binary-encounter-Bethe (BEB) theory on Hartree-Fock orbitals with an ωB97M-V threshold predicts that gaseous CrCl4 (name: chromium tetrachloride) (remark: not checked against measurements; its ionization threshold is unsure) has an electron-impact ionization rate coefficient (Maxwellian electrons, kT = 2 eV) of 1.7e-16 m³/s, an electron-impact ionization rate coefficient (Maxwellian electrons, kT = 3 eV) of 1.9e-15 m³/s and an electron-impact ionization rate coefficient (Maxwellian electrons, kT = 5 eV) of 1.5e-14 m³/s.